When Ir3CuAl6 (P3m1) is calculated with DFT-PBEsol, the E_f is -0.65 eV per atom.